Computed values

With HSE06 on r2SCAN geometries, we obtain for the 12 In atoms in amorphous multicomponent oxide with In, Ga and Zn cations in a mole ratio of 1:3:2 (quenched sample no. 6, free of defects) (remark: such values missed their lab check, which had only other elements; a learned potential made the glass) a site-averaged absolute value of C_Q for ¹¹⁵In (all In sites) of 223 MHz, a mean indium-115 quadrupolar coupling magnitude C_Q for the 6 atoms with 5 oxygen nearest neighbours of 270 MHz and a mean indium-115 quadrupolar coupling magnitude C_Q for the 6 atoms with 6 oxygen nearest neighbours of 177 MHz. With RPBE//rev-vdW-DF2, we obtain for TiBr4 adsorbed on Al-terminated γ-TiAl(110) precovered with 3.7 CH3CH(CH2)CH3 per nm² (lateral cell area: 1.37 nm²) (remark: the same calculation in rev-vdW-DF2 missed its lab check on clean surfaces; the surface itself rearranges; may include the slab's own magnetism; the program warned about an electronic state; an adsorbed state may be short-lived; may include a further rebuilding of the surface) an energy of adsorption (negative = exothermic) of 0.14 eV. Calculations on BH2 adsorbed on Ir(211) precovered with 1.6 acac per nm² (1.82 nm² cell, acac: acetylacetonate) with optB88-vdW//rev-vdW-DF2 (remark: the same calculation in rev-vdW-DF2 missed its lab check on clean surfaces; the layer rearranges into a lower form than its reference; an adsorbed state may be short-lived; the search may have missed a lower arrangement of the layer; the clean surface's cell may differ in width) yield a coverage-induced change in adsorption energy from the clean surface (positive if weaker) of 0.08 eV. With r2SCAN+rVV10, we obtain for HCOOH over fluorinated c-Y2O3(111) (bixbyite, 3.1 F_br per nm²) (intact molecule, surface coverage 0.52 nm^-2) (remark: at best metastable, as a reacted form is lower in r2SCAN+rVV10) a shortest bond length between an O atom of the adsorbate and an Y atom of the surface of 2.24 angstrom, a shortest bond length between an C atom of the adsorbate and an O atom of the surface of 1.44 angstrom, a largest Δd(C-O) on adsorption of 0.147 angstrom, a largest Δd(O-H) on adsorption of -0.006 angstrom and a largest Δd(C-H) on adsorption of 0.006 angstrom. With DFT-r2SCAN, we obtain for H-decorated Ti_Si near the interface of a HfO2/SiO2 stack on Si0.75Ge0.25(001) strained to the Si lattice (Si0.75Ge0.25 side, 3.2 Å from interface 1, i.e. the upper (001) face of Si0.75Ge0.25 meeting SiO2) (remark: one site in one model; not checked against measurements) a H binding energy at fixed charge state q = -1 (free-atom reference, positive = bound) of 2.37 eV, a hydrogen binding energy referenced to the isolated atom (Fermi energy at the center of the Si0.75Ge0.25 bandgap, positive if favorable) of 2.25 eV and a H removal energy referenced to the free atom at E_F = E_v + E_g of Si0.75Ge0.25 (positive if bound) of 2.37 eV. With DD-PBE0 on HSE06 geometries, we obtain for Al on La's site next to a vacancy of O in hexagonal La2O3 in P-3m1 (charge +1, spin 1/2, on the O site with 6 La at a mean 2.73 Å, about Cs symmetry, nucleus: La with 6 O at 2.34 to 2.77 Å, 3.89 Å from the atom with the most spin, mean of 2 alike) an atomic spin population (Voronoi partitioning) of 0.150 electrons. With optB88-vdW//rev-vdW-DF2, we obtain for cleavage of SiH2Cl2* into SiH2Cl* + Cl* on a NiSi2(111) slab terminated by Si and pre-covered by 5.2 CH2CHCH2 per nm² (lateral cell area: 1.15 nm²) (remark: the same calculation in rev-vdW-DF2 missed its lab check on clean surfaces' barriers; the layer has a lower arrangement that the search missed; the surface itself rearranges; the layer rearranges into a higher form than its reference, and a lower one may exist; the search may have missed a lower arrangement of the layer; the barrier may be too low, as DFT didn't follow the whole path) an energy of the activated complex relative to the reactant in the gas phase of 1.18 eV. With CCSD(T)//ωB97X-D3(BJ), we obtain for gaseous GeF4(OH2) (name: aquatetrafluorogermanium) (remark: not checked against measurements; DFT may falsely share the charge between the ion's pieces) an AIE (cation is a loosely bound fragment complex) of 11.95 eV. With transition-state theory on RPBE//r2SCAN+rVV10, we obtain for the reaction SiH3CH3(g) → SiH3* + CH3* (dissociative adsorption) at two top atoms that face each other across a trough (bare Si and bare Si) on Si(110) with H termination away from the reaction site (lateral cell area of 1.25 nm²) (remark: r2SCAN+rVV10 missed its lab check on barriers) a lg(r/s⁻¹) per free surface site, gas → TS, 1 Torr, 400 °C of -5.9, a lg(r/s⁻¹) per free surface site, gas → TS, 1 Torr, 600 °C of -4.1, a lg(r/s⁻¹) per free surface site, gas → TS, 1 Torr, 800 °C of -2.9 and a lg(r/s⁻¹) per free surface site, gas → TS, 1 Torr, 1000 °C of -2.1. With rev-vdW-DF2, we obtain for the band of the bend of OH bonded to Al (mixed with the antisymmetric Al-O stretch of OH bonded to three Al; the lower in wavenumber of 2 such; one mode per cell) on Al2O3 (amorphous, surface OH: 7.2 nm⁻²) (A_cell = 1.1 nm²) (remark: not checked against measurements; one small patch, and a learned potential made the glass; less sure, as it couples to atoms that were held) an IR intensity per cell with the field normal to the surface of 16 km/mol. Calculations on a Zn atom (bonded to 3 O; to 4 O without the defect; 2.41 Å from the defect) at an O vacancy holding one H (charge +1; as H on metal; the missing O was bonded to 2 Ga and 2 Zn; nearest metals Ga at 1.8 Å, Ga at 2.1 Å, Zn at 2.4 Å, Zn at 2.4 Å and Zn at 3.5 Å) in non-crystalline Ga-Zn oxide of metal composition Ga:Zn = 1:1 with DFT-r2SCAN (remark: such values missed their lab check; a learned potential made the glass) yield a QCC C_Q for Zn-67 of 53.5 MHz and an asymmetry η_Q of the quadrupole coupling tensor of 0.55. Calculations on Au replacing Zr in monoclinic ZrO2 (charge -2, spin 1/2, about C1 symmetry, nucleus: Au with 4 O at 2.06 to 2.22 Å, part of the defect and with the most spin) with PBEsol on HSE06 geometries (remark: transition-metal guests' couplings missed their lab check; the orbital term is left out, and may be large) yield an isotropic part of the ¹⁹⁷Au hyperfine tensor of -121 MHz and a b(¹⁹⁷Au) (A_∥ = A_iso + 2b) of -22.5 MHz. With DLPNO-CCSD(T)/CBS//B3LYP-D4 plus ωB97M-V/SMD solvation, we obtain for the aqueous cleavage of the Si-N bond of Si(NH2)2(OH)-NHSiH3 (a cluster model of silicon nitride) by water (2 further explicit waters, in pure water, associative path) (remark: this method missed its lab check) a free energy of the Si–N bond-breaking transition state TS4 relative to the isolated reactants at 25 °C of 41.7 kJ mol⁻¹ and a Gibbs free energy of the product complex relative to the separated reactants at 25 °C of -27.2 kJ mol⁻¹. With r2SCAN molecular dynamics, we obtain for one impact of a neutral 25 eV Cl atom on pristine ruthenium (0001) surface (incidence ⊥ surface, top-layer Ru 0.77 Å off the incident axis, another Ru 1.30 Å off it at depth 2.0 Å, slab T = 0 K, depth from the top host atom (+ below, − above)) (remark: one trajectory, not a mean) a PE gain (t = 114.4 fs) of 10.99 eV and a PE gain (t = 156.4 fs) of 7.77 eV. With DFT-HSE06, we obtain for Hf replacing Si paired with a missing N atom in β-Si3N4 (charge 0, spin 1/2, on the N site with 3 Si at a mean 1.73 Å, about Cs symmetry, nucleus: N with 3 Si at 1.72 to 1.73 Å, 3.82 Å from the atom with the most spin, mean of 2 alike) an atomic p spin population ρ_p (PAW sphere) of 0.009 electrons. Calculations on the aqueous oxidation of the Si-Si bond of Si(NH2)3-SiH3 (a cluster model of silicon-rich nitride) by H2O2 (3 further explicit waters, etchant at 1 mol/L, multistep oxidation) with r2SCAN-D4/SMD//B3LYP-D4 (remark: this method missed its lab check) yield a largest free energy barrier at 25 °C measured from the reactants or any preceding minimum of 39.0 kJ mol⁻¹ and a log10 of the reaction rate per bond in 1/s from the Eyring equation at 25 °C with 1 M etchant of 6.0. Calculations on a missing O atom in rutile SnO2 in No. 136 (spin magnetic moments of 0 and 1 μB in charge states +2 and +1, respectively) with DD-r2SCAN (remark: from an extrapolated curve; such barriers missed their lab check, and real ones can be far lower) yield a classical electron capture barrier at charge +2 from the configuration coordinate diagram of 0.00 eV, an electron capture barrier from Marcus theory (initial charge state +2) of 0.00 eV and a nonradiative hole capture barrier in the Marcus approximation, charge state +1 before capture of 1.09 eV. With r2SCAN with a full core hole, we obtain for an O atom (neighbours In at 2.11 Å (which has 5 O), In at 2.19 Å (6 O), In at 2.31 Å (6 O), In at 2.34 Å (6 O), In at 2.62 Å (6 O); 2.44 Å from the defect) at an O vacancy (charge +2; the missing O was bonded to 3 In; nearest metals In at 2.2 Å, In at 2.3 Å, In at 2.4 Å, In at 3.1 Å and In at 3.2 Å) in am-In2O3 (smeared by 1 eV, energy axis anchored to the peak position measured for ZnO) (remark: not checked against measurements; a learned potential made the glass) an O K-edge absorption cross section at the 1st of 2 peaks of 1.15 Mb and a σ_abs at O K-edge peak 2 of 2 of 0.89 Mb. With DFT-HSE06, we obtain for an interstitial Si atom in baddeleyite-type HfO2 a distance between Si and its nearest neighbor O in the -2 charge state of 1.84 angstrom. With DFT-r2SCAN, we obtain for Ir interstitial in a-GeSe2 (charge q = -1, E_F − E_VBM = E_g/2, mean of the per-cell minimum-energy sites) (remark: not checked against measurements; a learned potential made the glass; the guest binds to a flaw of the glass in some cells) a formation energy in the Ir-rich limit (bulk Ir reference) of -0.50 eV and an incorporation energy relative to an isolated Ir atom of -7.60 eV. Calculations on the saddle point for the gas-phase MoOCl2F2 + HF → MoOClF3 + HCl protonolysis reaction (singlet-state reaction) with ωB97X-D3(BJ) yield a r(Mo–Cl) for the bond being broken of 2.63 angstrom, a Mo-Cl Mayer bond order (breaking bond) of 0.60, a r(H–F) for the bond being broken of 1.14 angstrom, a H-F Mayer bond order (breaking bond) of 0.47, a length of the forming Mo–F bond of 2.11 angstrom and a Mo–F Mayer bond order (forming bond) of 0.42. With HSE06 on r2SCAN geometries, we obtain for an O atom (bonded to 1 In, 1 Ga and 1 Zn; 3.13 Å from the defect) at interstitial H (charge -1; as H on metal; nearest metals Zn at 1.7 Å, In at 2.0 Å, In at 2.8 Å, Zn at 3.1 Å and Ga at 3.4 Å) in amorphous multicomponent oxide with In, Ga and Zn cations in a mole ratio of 1:1:2 (remark: such values missed their lab check; a learned potential made the glass; usually not the lowest form at this charge) a ¹⁷O quadrupole coupling constant (C_Q) of 5.50 MHz. Calculations on a V_Ge center in the near-interface region of SiO2-on-Si0.75Ge0.25(001) with Si0.75Ge0.25 strained in plane to Si (2.1 Å from interface 1 on the Si0.75Ge0.25 side, at a site with 1 Ge and 3 Si nearest neighbours) with DFT-r2SCAN (remark: one site in one model; one charge is only metastable; the defect moves or rebonds away from this site; includes a wider rearrangement of the stack; its rebonding leaves an atom further out short of a bond; the same calculation in HSE06 missed its lab check) yield a thermodynamic charge transition level ε(-1/-2) referenced to the Si0.75Ge0.25 valence band maximum of 0.85 eV. Calculations on Se on O's site in HfZrO4 in P-1 (an ordered alloy, on the 2i site with 1 Hf + 2 Zr + 1 O neighbours at a mean 2.20 Å) with DFT-r2SCAN (remark: this charge state isn't settled) yield a distance between Se and its nearest neighbor Hf in the -2 charge state of 2.44 angstrom and a Se displacement from the ideal lattice site, charge state -2 of 1.24 angstrom.